Simulation summary

amorphous oxide with a metal composition of In:Ga:Zn = 1:1:4, O atom (bonded to 1 Ga and 3 Zn; 3.18 Å from the defect) at an O vacancy holding one H (charge -1; as H on metal; the missing O was bonded to 1 In and 3 Zn; nearest metals Ga at 1.5 Å, In at 1.8 Å, Zn at 2.5 Å, Zn at 2.6 Å and Zn at 3.3 Å) by r2SCAN (remark: such values missed their lab check; a learned potential made the glass; metals trap two of the electrons, and in HSE06 such forms are almost never as stable as charge +1) → ¹⁷O quadrupolar coupling constant C_Q -2.56 MHz, EFG asymmetry parameter η 0.79
low-density non-crystalline InGaZnO₄ (mass density 5.53 g/cm³), O atom (bonded to 3 Ga; 2.87 Å from the defect) at an O vacancy (charge +2; the missing O was bonded to 1 In and 2 Ga; nearest metals In at 2.3 Å, Ga at 2.5 Å, Zn at 2.9 Å, Ga at 3.1 Å and Ga at 3.5 Å) by LAK on r2SCAN geometries (remark: such values missed their lab check; a learned potential made the glass) → ¹⁷O quadrupolar coupling constant C_Q 4.26 MHz
indium zinc oxide (amorphous, 1 In per 1 Zn), O atom (bonded to 3 In and 1 Zn; 3.98 Å from the defect) at an O vacancy (charge 0; the missing O was bonded to 2 In and 2 Zn; nearest metals Zn at 1.6 Å, In at 2.0 Å, Zn at 2.1 Å, In at 2.3 Å and Zn at 3.4 Å) by r2SCAN (remark: such values missed their lab check; a learned potential made the glass; it may ionize in a larger cell) → ¹⁷O quadrupolar coupling constant C_Q -2.34 MHz, EFG asymmetry parameter η 0.25
amorphous oxide with a metal composition of In:Ga:Zn = 1:3:2, O atom (bonded to 2 Ga and 1 Zn; 3.65 Å from the defect) (the higher in coupling of 2 such) at interstitial H (charge -1; as H on metal; nearest metals Ga at 1.6 Å, Ga at 2.4 Å, Zn at 2.4 Å, Ga at 2.8 Å and Zn at 2.9 Å) by HSE06 on r2SCAN geometries (remark: such values missed their lab check; a learned potential made the glass; usually not the lowest form at this charge; includes a lasting rearrangement of the glass) → ¹⁷O quadrupolar coupling constant C_Q 5.78 MHz
amorphous oxide with a metal composition of In:Ga:Zn = 2:2:1, O atom (bonded to 2 In, 1 Ga and 1 Zn at 1.94 to 2.24 Å) (the 2nd highest in coupling of 3 such), pristine structure from quench run 1 by HSE06 on r2SCAN geometries (remark: such values missed their lab check; a learned potential made the glass) → ¹⁷O quadrupolar coupling constant C_Q 1.89 MHz
amorphous In-Ga-Zn oxide (In:Ga:Zn = 2:1:1), O atom (bonded to 2 In and 2 Ga; 3.16 Å from the defect) at an O vacancy (charge +2; the missing O was bonded to 2 In, 1 Ga and 1 Zn; nearest metals In at 2.1 Å, Zn at 2.4 Å, Ga at 2.4 Å, In at 2.7 Å and In at 3.5 Å) by HSE06 on r2SCAN geometries (remark: such values missed their lab check; a learned potential made the glass; the structure isn't a minimum in HSE06) → ¹⁷O quadrupolar coupling constant C_Q 2.87 MHz
amorphous oxide with a metal composition of In:Ga:Zn = 4:2:3, O atom (bonded to 2 In, 1 Ga and 1 Zn; 3.98 Å from the defect) at interstitial H (charge -1; as H on metal; nearest metals In at 1.9 Å, In at 2.1 Å, In at 3.0 Å, Zn at 3.3 Å and Ga at 3.6 Å) by LAK on r2SCAN geometries (remark: such values missed their lab check; a learned potential made the glass; usually not the lowest form at this charge) → ¹⁷O quadrupolar coupling constant C_Q -2.52 MHz
amorphous oxide with a metal composition of In:Ga:Zn = 3:1:2, O atom (bonded to 2 In and 1 Zn at 1.92 to 2.15 Å), pristine structure from quench run 4 by r2SCAN with semicore states (remark: such values missed their lab check; a learned potential made the glass; the sign means little, as η is near 1) → ¹⁷O quadrupolar coupling constant C_Q -4.83 MHz